DFT results

| compound | space group | case | theory | remark | result |
|---|---|---|---|---|---|
| α-aluminum oxide | - | substitutional niobium impurity at the aluminum site (Nb_Al), charge +2, defect conc. 1E20 cm-3, w/o free-carrier scattering | HSE06 (partly with r2SCAN force constants) + T-matrix and Boltzmann transport | the same calculation in r2SCAN missed its lab check on dopants that give free carriers; the defect's scattering is probably a little low | ⟨τ_ph-def⁻¹⟩ at 2 THz 1.3 ns⁻¹; ⟨τ_ph-def⁻¹⟩ at 3 THz 13 ns⁻¹; ⟨τ_ph-def⁻¹⟩ at 4 THz 190 ns⁻¹; ⟨τ_ph-def⁻¹⟩ at 6 THz 140 ns⁻¹; ⟨τ_ph-def⁻¹⟩ at 8 THz 140 ns⁻¹; ⟨τ_ph-def⁻¹⟩ at 12 THz 180 ns⁻¹ |
| Os1 Si1 Zr1 | No. 62 | relaxed using the r2SCAN functional, b the shortest axis and c the longest | r2SCAN + Boltzmann transport with a constant mean free path | this method missed its lab check; it has a gap, or nearly one, in some functional, so may be no metal; a component's sign depends on the scattering that is assumed; the bands' parts of the mean Hall coefficient nearly cancel, so unequal scattering could change even its sign | low-field ordinary Hall constant at 295 K for a field applied along the a direction (positive if hole-like) 73.0 ×10⁻¹⁰ m³/C; ordinary Hall effect (OHE) coefficient in a weak b-axis magnetic field at 295 K (negative for electrons) 60.5 ×10⁻¹⁰ m³/C; low-field ordinary R_H (295 K, H ∥ c) -37.7 ×10⁻¹⁰ m³/C; directional mean of the ordinary Hall coefficient for ω_cτ ≪ 1 at 295 K (R_H < 0 for electrons) 31.9 ×10⁻¹⁰ m³/C |
| reaction HBr* → Br* + H* on Si-terminated C54-TiSi2(111) precovered with 8.8 Br per nm² | - | lateral cell area: 1.36 nm² | optB88-vdW//rev-vdW-DF2 | not checked against measurements; the surface itself rearranges; an adsorbed state may be short-lived; the layer has a lower arrangement that the search missed; the search may have missed a lower arrangement of the layer; may include a further rebuilding of the surface; the layer is metastable | reaction energy with each species adsorbed separately -1.08 eV |
| clean Si(111)-2×2 with adatoms | - | reaction Ga(CH3)3(g) → Ga(CH3)2* + CH3* (dissociative adsorption; Ga(CH3)2 goes to the Si rest atom and CH3 to the Si adatom) at an adatom and the nearest rest atom (bare Si and bare Si), lateral cell size 1.54 nm² | HSE06-D3(BJ)//r2SCAN+rVV10 | not checked against measurements | pre-reaction adsorption energy (negative = energetically favorable) -1.12 eV; reaction energy relative to the separated reactants -2.79 eV |
| reaction Rh(C2H4)2(Cp)* → Rh(cyclo[CCHCHCHCH])(C2H4)2* + H* on Rh(111) precovered with 1.9 (Cp) per nm² | - | lateral cell area: 1.57 nm² | rev-vdW-DF2 | this method missed its lab check on clean surfaces' barriers | forward activation barrier from the adsorbed reactant 0.41 eV; transition-state energy relative to that on the clean surface, both referenced to the gas phase 0.25 eV |
| La/W co-substituted anatase TiO₂ with 2 La and 1 W on the Ti sublattice per 8 f.u. | - | energetically most favorable arrangement found, stress-free cell (P1), referred to ideal anatase axes with a ≤ b, mechanically clamped single-domain response at 0 K | DFT-PBEsol | the same calculation in r2SCAN+rVV10 missed its lab check; the anatase cell is probably only metastable; the anatase cell is partly reconstructed | mean zero-frequency dielectric permittivity ε(0) 29.9; static relative permittivity along the a axis 45.0; static permittivity in the b direction 27.3; static dielectric constant along c 17.2 |
| the aqueous equilibrium C6H9NO6 ⇌ C6H8NO6⁻ + H⁺ | - | ligand, in any protonation state: nitrilotriacetate | PBE0-D3(BJ)/SMD//B3LYP-D4 with no outer waters and a literature proton hydration energy | the same calculation in ωB97M-V/SMD missed its lab check; the method's mean absolute error on like measurements is 3.8 log units | negative base-10 logarithm of the acid dissociation constant at 25 °C 3.5 |
| gas-phase dissociative electron attachment e⁻ + WCl5(SMe2) → WCl4(SMe2)⁻ + Cl | - | - | PBE0-D3(BJ)//ωB97X-D3(BJ) | not checked against measurements | thermodynamic energy threshold E_thr at 0 K 0.68 eV |
| free pair of neutral aluminum and antimony atoms | - | lowest electronic state found, relative to the separated-atom limit | scalar-relativistic MP2 | not checked against measurements | two-body interaction energy at 2 Å separation 0.005 eV; two-body interaction energy at 2.2 Å separation -1.018 eV; two-body interaction energy at 2.4 Å separation -1.505 eV |
| V_O with added N near the a-Al₂O₃/a-InGaZn₄O₇ interface | - | in the amorphous Al₂O₃, 1.9 Å away from interface 1 | HISS | one site in one model; a metastable level in HSE06; includes a wider rearrangement of the stack; its depth differs with its charge; the same calculation in HSE06 missed its lab check | thermodynamic charge-state transition energy (+3/+2) measured from the valence band top of amorphous InGaZn₄O₇ 2.78 eV; thermodynamic charge-state transition energy (+2/+1) measured from the valence band top of amorphous InGaZn₄O₇ 2.15 eV |
| fcc Cu/CsCl-type OsSi interface with (111)/(110) orientation | - | from bottom to top, 18:8 cell coincidence, strain no more than 1.5%, close-packed rows aligned | DFT-r2SCAN | an idealized interface | Bader charge transfer per unit area, bottom Cu (positive when this Cu donates electrons) 0.2 e/nm²; net charge per unit area of the upper OsSi from Bader analysis -0.2 e/nm² |
| α-quartz silicon dioxide | - | boron interstitial (Bᵢ), lowest-energy structure taken separately for each charge | DFT-HSE06 | a doubtful state; not checked against measurements | ε(+3/+1) − E_VBM at ΔV/V = -1.5% (hydrostatic) 2.599 eV; ε(+3/+1) − E_VBM at ΔV/V = +1.5% (hydrostatic) 2.493 eV; ε(+3/+1) − E_VBM at -2% biaxial (001) strain 2.648 eV; ε(+3/+1) − E_VBM for the lowest-energy orientation under [100] uniaxial stress at -1% strain 2.551 eV; ε(+3/+1) − E_VBM for the lowest-energy orientation under [100] uniaxial stress at +1% strain 2.452 eV |